DFT results

We ran r²SCAN on hexagonal rubidium silver gold telluride Rb2AgAuTe2 (P-6m2) and found that its formation energy per atom is -0.78 eV atom⁻¹. We ran r²SCAN+D3(BJ) on tetragonal cesium rubidium telluride CsRbTe (P4/nmm) (+3% (001) biaxial strain, out-of-plane dimension fixed) and found that its calculated electronic band gap is 2.14 eV. When tetragonal rubidium potassium zinc oxide RbKZnO2 (I4mm) is calculated with HSE06+BSE, the binding energy E_bind of the lowest momentum-direct exciton is 1.415 eV. We ran vdW-DF2 on cubic cesium potassium iridium hydride Cs2KIrH6 (Fm-3m) and found that its isotropic Poisson ratio (VRH) is 0.276, its polycrystalline P-wave velocity is 3.139 km/s, its polycrystalline shear wave velocity is 1.746 km/s and its Debye temperature from elastic constants is 219.9 K. When rhombohedral ordered Ga0.6Al0.4As0.2Sb0.8 (R3m) (under uniaxial strain of -0.8% in the [0001] direction) is calculated with PET-MAD-S 1.6 (machine-learned potential), the lowest optical phonon frequency at Γ (imaginary shown as negative) is 33.73 1/cm. When AuInSn (P63mc) is calculated with PBEsol, the formation energy per atom is -0.15 eV atom⁻¹. When Mo2ReS5Te (Cm) is calculated with HSE06+D3(BJ), the average volume per atom is 17.8 A^3/atom. When rhombohedral In3PO7 (R3m) is calculated with HSE06, the calculated minimum direct energy gap is 3.851 eV. We ran r²SCAN on orthorhombic potassium magnesium telluride K2MgTe2 (Ibam) and found that its ρ_calc is 3.139 g cm⁻³, its average distance from each atom to its closest neighbor is 3.092 Å, its unit-cell parameter a is 7.589 Å, its unit cell dimension b is 14.20 Å, its lattice parameter c is 7.023 Å and its avg. NN distance at the Mg site (4 neighbors) is 2.805 Å. We ran HSE03 on TiNbSiGe (Pmm2) (remark: doubtful) and found that its density of electronic states g(E) within roughly 0.2 eV on either side of the Fermi level is 0.454 states/eV per atom and its avg. Fermi velocity v_F is 5.578 10⁵ m/s. We ran BEEF-vdW on Rb6Au4BrCl (I4/mmm) (remark: without LO-TO splitting) and found that its highest phonon wavenumber at q = 0 (without LO–TO splitting) is 105 1/cm. We ran HSE06 on cubic Ir3In intermetallic (Pm-3m) (in the Pt3In lattice) and found that its calculated electronic band gap is 0.00 eV. When orthorhombic ordered Cd0.6Zn0.4Se0.4Te0.6 (Imm2) is calculated with HSE06, the unit-cell parameter a is 4.382 Å, the unit cell dimension b is 4.400 Å, the lattice parameter c is 31.20 Å, the ρ_calc is 5.570 g cm⁻³, the average distance from each atom to its closest neighbor is 2.670 Å and the shortest Te–X distance (X in the first shell) is 2.660 Å. When ScCuMnGe2 (I-4m2) is calculated with HSE06, the calculated electronic band gap is 0.00 eV. When tetragonal Cs2PoBrCl5 (I4mm) (under biaxial strain of +2% in the (100) plane) is calculated with r²SCAN, the average volume per atom is 35.5 A^3/atom. When orthorhombic gallium aluminum arsenide GaAl2As3 (Pmn21) is calculated with PET-OMat-S (machine-learned potential), the K_0 is 64 GPa.